Crystal; Symmetry; System; Functional; Remark; Density of electronic states g(E) within roughly 0.4 eV on either side of the Fermi level [states/eV per atom]
CaNb2Ru3; P4/mmm; Au_Ru (14-fold site), 1 out of 12; GGA-PBEsol; -; 0.685
Sc3InO2; Pmmn; -; GGA-PBEsol; -; 0.394
SrMg8Zn4; C2/m; -; DFT-LDA; doubtful; 0.391
La3Ga3Al; P-1; -; HSE; -; 0.529